monoclinic Zn₃Mg₃SSe₅ (space group Cm), 1 + 1 superlattice; GLLB-SC; hole effective mass (harmonic mean over directions) 0.443 m0
rhombohedral B₂AsSb (space group R3m); DFT (PBEsol); hole effective mass (harmonic mean over directions) 0.222 m0
hexagonal lanthanum yttrium scandium oxide LaYSc₂O₆ (space group P-6m2), 2 + 2 superlattice; PW91; hole effective mass (harmonic mean over directions) 2.034 m0
tetragonal Al₂SbAs (space group P-4m2), 3 + 3 superlattice; DFT (PBE); hole effective mass (harmonic mean over directions) 0.201 m0
tetragonal niobium nitride NbN (space group I4₁md); DFT (PBEsol) (remark: doubtful: the gap is so narrow that the bands may be inverted); hole effective mass (harmonic mean over directions) 0.833 m0
orthorhombic Zn₂Cd₂SeTe₃ (space group Pmm2); GLLB-SC; hole effective mass (harmonic mean over directions) 0.199 m0
orthorhombic SrSeS (space group Cmmm), 1 + 1 superlattice; optB88-vdW (remark: doubtful); hole effective mass (harmonic mean over directions) 0.771 m0
monoclinic SnGe₃S₂TeSe (space group Pm), 2 + 2 superlattice; DFT-LDA (remark: doubtful: the gap is so narrow that the bands may be inverted); hole effective mass (harmonic mean over directions) 0.455 m0
orthorhombic Cd₃SSe₂ (space group Imm2); GLLB-SC; hole effective mass (harmonic mean over directions) 0.281 m0
trigonal mercury zinc sulfide HgZnS₂ (space group P3m1); LDA (VWN) (remark: doubtful: the gap is so narrow that the bands may be inverted); hole effective mass (harmonic mean over directions) 0.125 m0
orthorhombic Hg₂CdZnMg₂Te₆ (space group Pmn2₁), 2 + 2 superlattice; r2SCAN meta-GGA; hole effective mass (harmonic mean over directions) 0.234 m0
rhombohedral scandium gallium oxide ScGaO₃ (space group R3c); DFT (PBEsol) (remark: doubtful); hole effective mass (harmonic mean over directions) 1.991 m0
cubic Tl₂TeCl₆ (space group Fm-3m); PW91; hole effective mass (harmonic mean over directions) 4.550 m0
MoWS2Se2 (space group P-6m2), 1 + 1 superlattice; vdW-DF-cx; hole effective mass (harmonic mean over directions) 0.746 m0
wurtzite AlAs; PW91; hole effective mass (harmonic mean over directions) 0.292 m0
trigonal ZnMgCd₂S₂Se₂ (space group P3m1), 2 + 2 superlattice; DFT (PBEsol); hole effective mass (harmonic mean over directions) 0.379 m0
Cd4S2TeSe (space group P-4m2), 1 + 1 superlattice; SCAN (remark: doubtful); hole effective mass (harmonic mean over directions) 0.260 m0
trigonal lanthanum yttrium oxide LaYO₃ (space group P3m1), 1 + 1 superlattice; DFT (PBEsol) (remark: doubtful); hole effective mass (harmonic mean over directions) 1.133 m0
Si2N2O (space group Cmc21); DFT (PBE); hole effective mass (harmonic mean over directions) 2.461 m0
orthorhombic scandium aluminum indium nitride Sc₂AlInN₄ (space group Pmma), 2 + 2 superlattice; DFT (PBEsol) (remark: doubtful); hole effective mass (harmonic mean over directions) 0.569 m0
trigonal lutetium yttrium oxide LuYO₃ (space group P3m1); DFT (PBEsol); hole effective mass (harmonic mean over directions) 0.856 m0
Ga2InN3 (space group P3m1); DFT (PBEsol); hole effective mass (harmonic mean over directions) 0.209 m0
cubic HfO2 (space group Fm-3m); mBJ; hole effective mass (harmonic mean over directions) 0.794 m0
rhombohedral MoSTe (space group R3m); PBE+D3(BJ); hole effective mass (harmonic mean over directions) 0.886 m0; Hill shear modulus 40.64 GPa; Young's modulus (Voigt–Reuss–Hill average) 99.31 GPa; C11 179.9 GPa; C12 42.25 GPa; C13 21.87 GPa